PW91 predicts that an atomically thin sheet of Sb2S3 (biaxial in-plane strain ε = -1%) has a CBM depth below vacuum of 4.72 eV.